With DFT (PBE), we obtain for Cs3LiPb4 (P-4m2) (no spin) an atomic volume of 49 Å^3/atom. Calculations on K₈Te₇ (No. 187) with DFT (PBE) yield a ρ_calc of 3.10 g cm⁻³, an energy above the convex hull of competing phases of 27 meV/atom and a cohesive energy (E_coh) of 2.45 eV/atom. With r2SCAN meta-GGA, we obtain for MnPtF6 (R-3) a bulk modulus B of 27 GPa. With r2SCAN meta-GGA, we obtain for NaHf2BS2 (P-3m1) a calculated band gap of 0.0 eV. With HSE06 hybrid DFT, we obtain for LuCu₂ScS₄ (No. 26) a calculated direct gap Eg^dir of 2.48 eV. Calculations on BeMnSiO₄ (No. 7) with r2SCAN+U yield a ρ_calc of 3.41 g cm⁻³. With r2SCAN meta-GGA, we obtain for EuTiO3Br (C2/m) (remark: the magnetic order is undecided) a magnetization M of 1.0 Bohr magnetons per atom. With r2SCAN+rVV10, we obtain for Na₂PdP₂ (No. 61) an atomic volume of 18 Å^3/atom. Calculations on Sc₂GeF₈ (No. 44) with r2SCAN+rVV10 yield a bulk modulus B of 44 GPa. With DFT (PBE), we obtain for RbNbBr₆ (No. 15) a ρ_calc of 3.39 g cm⁻³, an energy above the convex hull of competing phases of -25 meV/atom and a cohesive energy (E_coh) of 3.15 eV/atom. With r2SCAN meta-GGA, we obtain for Pt₂Sn₃Sb₃ (No. 148) an atomic volume of 26 Å^3/atom. With DFT-LDA, we obtain for ScTa₃C₄ (No. 221) a magnetization M of 0.0 Bohr magnetons per atom.